Q: What does r2SCAN with a full core hole give for an O atom (neighbours Ga at 1.92 Å (which has 5 O), Zn at 1.94 Å (4 O), In at 2.10 Å (6 O)) in amorphous In-Ga-Zn oxide (In:Ga:Zn = 2:1:3) (defect-free, quenched sample 1, 1 eV broadening, energy scale calibrated to ZnO's measured peak) (remark: such values missed their lab check; a learned potential made the glass)?
A: The rising-edge energy at 0.25 Mb in the O K-edge absorption spectrum is 531.71 eV, the center of gravity of the O K-edge absorption from 528 to 548 eV is 538.59 eV, the O K-edge XAS peak position (1st of 4 peaks) is 534.4 eV, the energy of the 2nd of 4 maxima in the oxygen K-edge X-ray absorption spectrum is 537.1 eV, the O K-edge absorption peak energy (3rd of 4 peaks) is 540.2 eV and the photon energy of the 4th of 4 absorption maxima at the oxygen K edge is 543.2 eV.

Task: estimate the r2SCAN with half a core hole result for an O atom (neighbours Ga at 1.84 Å (which has 5 O), Ga at 1.86 Å (4 O), Ga at 1.96 Å (3 O); 2.85 Å from the defect) at an O vacancy (charge 0; the missing O was bonded to 3 Ga; nearest metals Ga at 1.5 Å, Ga at 1.9 Å, Ga at 2.2 Å, Ga at 3.1 Å and Zn at 3.4 Å) in amorphous gallium-zinc oxide (2:1 Ga:Zn) (1 eV line broadening, absolute energy scale set by the measured peak of ZnO) (remark: such values missed their lab check; a learned potential made the glass; includes a lasting rearrangement of the glass).
Answer: rising-edge energy at 0.25 Mb in the O K-edge absorption spectrum 533.01 eV, center of gravity of the O K-edge absorption from 528 to 548 eV 539.23 eV, O K-edge XAS peak position (1st of 3 peaks) 536.7 eV, energy of the 2nd of 3 maxima in the oxygen K-edge X-ray absorption spectrum 538.6 eV and O K-edge absorption peak energy (3rd of 3 peaks) 543.8 eV

Task: estimate the r2SCAN with half a core hole result for an O atom (neighbours Zn at 1.90 Å (which has 4 O), In at 2.04 Å (6 O), In at 2.08 Å (5 O)) in amorphous 2:1:2 indium-gallium-zinc oxide (melt-quench model no. 5, without defects, 1 eV smearing, energy calibration from the experimental ZnO peak position) (remark: such values missed their lab check; a learned potential made the glass).
Answer: rising-edge energy at 0.25 Mb in the O K-edge absorption spectrum 531.54 eV, center of gravity of the O K-edge absorption from 528 to 548 eV 538.53 eV, O K-edge XAS peak position (1st of 4 peaks) 533.8 eV, energy of the 2nd of 4 maxima in the oxygen K-edge X-ray absorption spectrum 537.8 eV, O K-edge absorption peak energy (3rd of 4 peaks) 540.0 eV and photon energy of the 4th of 4 absorption maxima at the oxygen K edge 546.6 eV

Task: estimate the r2SCAN with half a core hole result for an O atom (neighbours Zn at 1.97 Å (which has 5 O), In at 2.05 Å (5 O), In at 2.13 Å (6 O)) in amorphous 4:1:1 indium-gallium-zinc oxide (melt-quench model no. 7, without defects, 1 eV smearing, energy calibration from the experimental ZnO peak position) (remark: such values missed their lab check; a learned potential made the glass).
Answer: rising-edge energy at 0.25 Mb in the O K-edge absorption spectrum 531.07 eV, center of gravity of the O K-edge absorption from 528 to 548 eV 538.49 eV, O K-edge XAS peak position (1st of 2 peaks) 534.4 eV and energy of the 2nd of 2 maxima in the oxygen K-edge X-ray absorption spectrum 537.6 eV

Task: estimate the LAK with a full core hole on r2SCAN geometries result for an O atom (neighbours In at 2.09 Å (which has 5 O), In at 2.12 Å (5 O), In at 2.13 Å (6 O)) in amorphous In-Zn oxide (In:Zn = 2:1) (defect-free, quenched sample 1, 1 eV broadening, energy scale calibrated to ZnO's measured peak) (remark: such values missed their lab check; a learned potential made the glass).
Answer: rising-edge energy at 0.25 Mb in the O K-edge absorption spectrum 531.11 eV, center of gravity of the O K-edge absorption from 528 to 548 eV 538.23 eV, O K-edge XAS peak position (1st of 2 peaks) 532.8 eV and energy of the 2nd of 2 maxima in the oxygen K-edge X-ray absorption spectrum 538.7 eV

Task: estimate the r2SCAN with half a core hole result for an O atom (neighbours Zn at 1.97 Å (which has 4 O), Zn at 2.03 Å (4 O), In at 2.05 Å (4 O), Zn at 2.05 Å (4 O)) in amorphous indium-zinc oxide (1:2 In:Zn) (melt-quench model no. 5, without defects, 1 eV smearing, energy calibration from the experimental ZnO peak position) (remark: such values missed their lab check; a learned potential made the glass).
Answer: rising-edge energy at 0.25 Mb in the O K-edge absorption spectrum 531.44 eV, center of gravity of the O K-edge absorption from 528 to 548 eV 538.64 eV, O K-edge XAS peak position (1st of 2 peaks) 534.8 eV and energy of the 2nd of 2 maxima in the oxygen K-edge X-ray absorption spectrum 537.5 eV

Task: estimate the r2SCAN with a full core hole result for an O atom (neighbours Ga at 1.83 Å (which has 4 O), Ga at 1.96 Å (5 O), In at 2.10 Å (6 O)) in InGaZnO₄ (amorphous, low density, 4.75 g/cm³) (melt-quench model no. 6, without defects, 1 eV smearing, energy calibration from the experimental ZnO peak position) (remark: such values missed their lab check; a learned potential made the glass).
Answer: rising-edge energy at 0.25 Mb in the O K-edge absorption spectrum 532.20 eV, center of gravity of the O K-edge absorption from 528 to 548 eV 538.65 eV, O K-edge XAS peak position (1st of 3 peaks) 534.0 eV, energy of the 2nd of 3 maxima in the oxygen K-edge X-ray absorption spectrum 535.5 eV and O K-edge absorption peak energy (3rd of 3 peaks) 539.0 eV

Task: estimate the r2SCAN with a full core hole result for an O atom (neighbours Ga at 1.89 Å (which has 4 O), Ga at 1.95 Å (5 O), Ga at 2.13 Å (5 O), In at 2.64 Å (6 O); 1.8 Å from the defect) at an O vacancy (charge +2; the missing O was bonded to 3 Ga; nearest metals Ga at 1.9 Å, Ga at 1.9 Å, Ga at 2.0 Å, Ga at 3.5 Å and Ga at 3.6 Å) in amorphous indium-gallium oxide (1:5 In:Ga) (1 eV line broadening, absolute energy scale set by the measured peak of ZnO) (remark: such values missed their lab check; a learned potential made the glass).
Answer: rising-edge energy at 0.25 Mb in the O K-edge absorption spectrum 532.45 eV, center of gravity of the O K-edge absorption from 528 to 548 eV 538.31 eV, O K-edge XAS peak position (1st of 3 peaks) 534.2 eV, energy of the 2nd of 3 maxima in the oxygen K-edge X-ray absorption spectrum 538.9 eV and O K-edge absorption peak energy (3rd of 3 peaks) 546.8 eV

Task: estimate the r2SCAN with half a core hole result for a hydroxyl's O at interstitial H (charge +1) in amorphous 1:3:6 indium-gallium-zinc oxide (remark: such values missed their lab check; a learned potential made the glass; some sites aren't minima in HSE06; some sites include a lasting rearrangement of the glass).
Answer: average O K-edge XAS onset for the 3 atoms with 1 In and 1 Zn nearest neighbors (σ_abs = 0.25 Mb, 1 eV broadening, calibrated against the measured peak of ZnO) 533.17 eV, average O K-edge XAS onset for the 6 atoms with 1 In and 2 Zn nearest neighbors (σ_abs = 0.25 Mb, 1 eV broadening, calibrated against the measured peak of ZnO) 533.37 eV, site-averaged O K-edge XANES onset energy (8 sites with 3 Zn nearest neighbors, 0.25 Mb cross-section criterion, 1 eV broadening, energy scale aligned with the measured ZnO peak) 533.91 eV, centroid of the O K-edge X-ray absorption spectrum between 528 and 548 eV, broadened by 1 eV, aligned to the experimental peak of ZnO and averaged over 31 sites 540.23 eV, centre of gravity of the oxygen K-edge X-ray absorption from 528 to 548 eV, with 1 eV broadening and the energy scale set by the measured ZnO peak, smallest of 31 site values 539.72 eV and spectral centre of mass of the O K-edge absorption (528 to 548 eV, 1 eV smearing, calibrated using the measured peak of ZnO, maximum among 31 sites) 540.67 eV

Task: estimate the r2SCAN with a full core hole result for an O atom (neighbours Zn at 1.86 Å (which has 3 O), Ga at 1.87 Å (4 O), Zn at 1.92 Å (4 O)) in amorphous gallium-zinc oxide (1:1 Ga:Zn) (melt-quench model no. 5, without defects, 1 eV smearing, energy calibration from the experimental ZnO peak position) (remark: such values missed their lab check; a learned potential made the glass).
Answer: rising-edge energy at 0.25 Mb in the O K-edge absorption spectrum 531.99 eV, center of gravity of the O K-edge absorption from 528 to 548 eV 538.99 eV, O K-edge XAS peak position (1st of 4 peaks) 533.8 eV, energy of the 2nd of 4 maxima in the oxygen K-edge X-ray absorption spectrum 538.2 eV, O K-edge absorption peak energy (3rd of 4 peaks) 541.5 eV and photon energy of the 4th of 4 absorption maxima at the oxygen K edge 545.6 eV